DFT results

According to PBEsol, the (100) surface of ZrTiN in Pmn21 (7.8 Å film) has a calculated band gap Eg of 0.00 eV.

According to HSE06@PBE, a 2D sheet of SnGeSe2 has an ionization potential (IP) of 4.57 eV.